Task: estimate the DFT-PBEsol result for Ba2Zn3 (space group R-3m).
Answer: electronic density of states near the Fermi level (within about 0.2 eV) 1.085 states/eV per atom, G_VRH 5.75 GPa, aggregate Young's modulus Y (VRH) 16.01 GPa, elastic constant C11 37.47 GPa, elastic constant C12 19.63 GPa and elastic constant C13 22.51 GPa